First-principles data

Formula  Space group  Functional  Volume [Å³ per atom]
Mg3S2Se  P3m1  rSCAN  24